## MgAgInAl [No. 8]
DFT-PBEsol results
density of states within about 0.2 eV of the Fermi level: 0.266 states/eV per atom
mean Fermi velocity: 10.22 10⁵ m/s
shear modulus (Hill average): 25.24 GPa
Young's modulus (Hill average): 66.47 GPa
Drude plasma energy (mean over directions): 6.283 eV
resistivity times mean free path, ρλ (mean over directions): 14.04 10⁻¹⁶ Ω m²

## La2CdCuSi2 [No. 187]
DFT (r2SCAN) results
density of states within about 0.2 eV of the Fermi level: 0.736 states/eV per atom
Drude plasma energy (mean over directions): 2.479 eV
Drude plasma energy (in the basal plane): 2.835 eV
resistivity times mean free path, ρλ (mean over directions): 22.84 10⁻¹⁶ Ω m²
resistivity times mean free path, ρλ (in the basal plane): 18.60 10⁻¹⁶ Ω m²
resistivity times mean free path, ρλ (along c): 41.95 10⁻¹⁶ Ω m²

## FeCu2Al4 [No. 139]
WC+SOC results
density of states within about 0.2 eV of the Fermi level: 0.474 states/eV per atom

## Ba2ZnCu [No. 123]
DFT (LDA) results
density of states within about 0.2 eV of the Fermi level: 1.060 states/eV per atom

## NiSbAs [No. 31]
DFT (LDA) results
density of states within about 0.2 eV of the Fermi level: 0.423 states/eV per atom

## HfNb4 [C2/m]
DFT (LDA) results
density of states within about 0.2 eV of the Fermi level: 1.470 states/eV per atom

## Pt5In [P-62m], +1.6% biaxial strain in the (0001) plane
vdW-DF-cx results
density of states within about 0.2 eV of the Fermi level: 1.066 states/eV per atom
energy relative to the unstrained cell: 6.485 meV/atom
mean in-plane stress, positive in tension: 4.016 GPa

## Ti3RuAl3Sn2 [No. 189]
DFT (r2SCAN) results
density of states within about 0.2 eV of the Fermi level: 0.662 states/eV per atom

## WS2 [P63mc], on the lattice of SnS2
rVV10 results
density of states within about 0.2 eV of the Fermi level: 0.796 states/eV per atom

## Sc2HfPd [No. 123]
MS2 results
density of states within about 0.2 eV of the Fermi level: 1.126 states/eV per atom
mean Fermi velocity: 2.971 10⁵ m/s

## Hf5Ga2C3 [R-3m], at 12 GPa
TASK results
density of states within about 0.2 eV of the Fermi level: 0.197 states/eV per atom

## Cr2AlB [P63/mmc], -0.8% uniaxial strain along [11-20]
r2SCAN+rVV10 results
density of states within about 0.2 eV of the Fermi level: 0.802 states/eV per atom
energy relative to the unstrained cell: 0.628 meV/atom
uniaxial stress, positive in tension: -2.066 GPa

## L12 Ni3Ge
rSCAN results
density of states within about 0.2 eV of the Fermi level: 0.576 states/eV per atom
mean Fermi velocity: 1.507 10⁵ m/s

## InGeSb2 [No. 166], at the lattice parameters of InSnSb2
HISS results
density of states within about 0.2 eV of the Fermi level: 0.490 states/eV per atom
mean Fermi velocity: 9.856 10⁵ m/s

## ZrGaAl2 [No. 139], at p = 10 GPa
DFT (LDA) results
density of states within about 0.2 eV of the Fermi level: 0.291 states/eV per atom
mean Fermi velocity: 6.840 10⁵ m/s

## ZrRh2Au [No. 123], at the lattice parameters of ZrRh2Cu
DFT (r2SCAN) results
density of states within about 0.2 eV of the Fermi level: 0.705 states/eV per atom
mean Fermi velocity: 3.649 10⁵ m/s